DD-PBE0 on HSE06 geometries predicts that Zr on Si's site in alpha-quartz SiO2 [P3221] (charge -1, spin 1/2, about C2 symmetry, nucleus: O with 2 Si at 1.60 to 1.63 Å, 3.56 Å from the atom with the most spin, mean of 2 alike) (remark: a lower, rearranged state exists) has a Fermi contact hyperfine coupling a_iso of ¹⁷O of -12.7 MHz, an A_dip(¹⁷O) (A∥ = A_iso + 2A_dip) of -0.81 MHz, a ¹⁷O quadrupole coupling constant of -5.58 MHz and a spin-up minus spin-down electron count in the atom's Voronoi cell of 0.023 electrons.